DFT results

Calculations on the Al–vacancy complex (Al_Si–V_O) in alpha-quartz O2Si in P3221 (charge 0, spin 1/2, about C1 symmetry, nucleus: O with 1 Si at 1.60 Å and 1 Al at 1.68 Å, 3.35 Å from the atom with the most spin) with HSE06 (remark: this charge is never the stable one) yield a p contribution to the site's PAW-sphere spin magnetisation of 0.023 electrons. With HSE06, we obtain for the C interstitial (C_i) in monoclinic O2Zr in P21/c (charge +3, spin 1/2, about C1 symmetry, nucleus: O with 1 C at 1.35 Å and 3 Zr at 2.21 to 2.35 Å, 1.35 Å from the atom with the most spin) (remark: this charge is never the stable one) a p contribution to the site's PAW-sphere spin magnetisation of 0.071 electrons. Calculations on N on C's site next to a vacancy of C in 4H-SiC in P63mc (4H polytype, charge 0, spin 1/2, on the hexagonal site of C and the quasi-cubic site of C, about Cs symmetry, nucleus: N with 3 Si at 1.79 to 1.80 Å, part of the defect, 3.62 Å from the atom with the most spin) with HSE06 yield a p contribution to the site's PAW-sphere spin magnetisation of -0.004 electrons. Calculations on the Mg–O complex (Mg_Si–O_N) in β-N4Si3 (charge +1, spin 1, on the N site with 3 Si at a mean 1.74 Å, about C1 symmetry, nucleus: N with 2 Si at 1.74 Å and 1 Mg at 1.97 Å, with the most spin) with HSE06 yield a p contribution to the site's PAW-sphere spin magnetisation of 0.486 electrons. Calculations on a vacancy of Al next to interstitial H in alpha-Al2O3 in R-3c (charge 0, spin 1, about C1 symmetry, nucleus: O with 3 Al at 1.87 to 1.99 Å, with the most spin) with HSE06 (remark: the ground state is unsure) yield a p contribution to the site's PAW-sphere spin magnetisation of 0.654 electrons. With HSE06, we obtain for an O-on-N substitution (O_N) in h-BN in P63/mmc (at the measured lattice, charge 0, spin 1/2, about Cs symmetry, nucleus: O with 3 B at 1.44 to 1.61 Å, part of the defect, 1.61 Å from the atom with the most spin) a p contribution to the site's PAW-sphere spin magnetisation of 0.019 electrons. With HSE06, we obtain for a Se-on-O substitution (Se_O) in OZn (charge +1, spin 1/2, about C1 symmetry, nucleus: O with 4 Zn at 1.93 to 2.02 Å, 3.21 Å from the atom with the most spin) a p contribution to the site's PAW-sphere spin magnetisation of 0.076 electrons. Calculations on the Ga vacancy (V_Ga) in beta-Ga2O3 (charge 0, spin 1/2, on the Ga site with 4 O at a mean 1.84 Å, about C1 symmetry, nucleus: O with 1 O at 1.31 Å and 1 Ga at 2.20 Å, with the most spin) with HSE06 (remark: this charge is never the stable one) yield a p contribution to the site's PAW-sphere spin magnetisation of 0.490 electrons.